compound; symmetry; system; functional; remark; result
SrYSn4; I-4m2; -; DFT-PBEsol; -; density of states within about 0.2 eV of the Fermi level 0.450 states/eV per atom
Ta5V; P4/mmm; uniaxial strain ∥ [110]: -3%; hybrid DFT (HSE06); -; "density of states within about 0.2 eV of the Fermi level 1.107 states/eV per atom; energy relative to the unstrained cell 8.258 meV/atom; uniaxial stress, positive in tension -3.960 GPa"
CoCu2Pd2; P3m1; external pressure of 16 GPa; DFT (r2SCAN); -; "density of states within about 0.2 eV of the Fermi level 0.656 states/eV per atom; spin polarisation near the Fermi level -66.74 %; largest spin moment on one atom 2.080 μB"
C54 TiSi2; Fddd; -; DFT (LDA); -; density of states within about 0.2 eV of the Fermi level 0.376 states/eV per atom
V2NSb; P63/mmc; on the lattice of V2NAs; DFT (LDA); -; density of states within about 0.2 eV of the Fermi level 0.945 states/eV per atom
ordered Ni2Ge0.5Si0.5; P4/mmm; -; PBEsol+SOC; doubtful; density of states within about 0.2 eV of the Fermi level 0.403 states/eV per atom
FePdNi; I4mm; -; DFT-PBEsol; -; "density of states within about 0.2 eV of the Fermi level 0.769 states/eV per atom; mean Fermi velocity 3.970 10⁵ m/s; spin polarisation near the Fermi level -55.88 %; shear modulus (Hill average) 86.18 GPa; Young's modulus (Hill average) 226.9 GPa; elastic constant C11 345.7 GPa"
titanium(IV) telluride; P63mc; under biaxial strain of +3% in the (0001) plane; rVV10; -; "density of states within about 0.2 eV of the Fermi level 0.574 states/eV per atom; energy relative to the unstrained cell 11.89 meV/atom; mean in-plane stress, positive in tension 2.134 GPa"
Ti2GaC; R3m; -; DFT-PBEsol; -; "density of states within about 0.2 eV of the Fermi level 0.322 states/eV per atom; mean Fermi velocity 4.468 10⁵ m/s; shear modulus (Hill average) 111.3 GPa; Young's modulus (Hill average) 267.3 GPa; elastic constant C11 319.1 GPa; elastic constant C12 76.03 GPa"
Ti2NiAu; P4mm; under biaxial strain of +2.4% in the (100) plane; DFT (LDA); -; "density of states within about 0.2 eV of the Fermi level 0.735 states/eV per atom; mean Fermi velocity 2.995 10⁵ m/s; energy relative to the unstrained cell 8.920 meV/atom; mean in-plane stress, positive in tension 4.299 GPa"
HfIr2; Cmmm; -; DFT (r2SCAN); -; density of states within about 0.2 eV of the Fermi level 0.557 states/eV per atom
TaCoSi; Cmcm; -; DFT (r2SCAN); -; "density of states within about 0.2 eV of the Fermi level 0.540 states/eV per atom; Drude plasma energy (mean over directions) 4.036 eV; resistivity times mean free path, ρλ (mean over directions) 12.19 10⁻¹⁶ Ω m²"
fluorite-type PtGa2; Fm-3m; uniaxial strain ∥ [001]: +1%; hybrid DFT (HSE06); -; "density of states within about 0.2 eV of the Fermi level 0.318 states/eV per atom; mean Fermi velocity 12.72 10⁵ m/s; energy relative to the unstrained cell 0.407 meV/atom; uniaxial stress, positive in tension 0.585 GPa"
ordered Sn0.5Si2Ge1.5C; Imm2; -; hybrid DFT (HSE06); -; density of states within about 0.2 eV of the Fermi level 0.094 states/eV per atom
Sr2FeO2F2; I4/mmm; -3.6% uniaxial strain along [110]; DFT (r2SCAN); -; "density of states within about 0.2 eV of the Fermi level 0.177 states/eV per atom; spin polarisation near the Fermi level -69.80 %; largest spin moment on one atom 3.277 μB; energy relative to the unstrained cell 11.52 meV/atom; uniaxial stress, positive in tension -6.953 GPa"
V3W2Al; P4/mmm; -; hybrid DFT (HSE06); -; density of states within about 0.2 eV of the Fermi level 0.479 states/eV per atom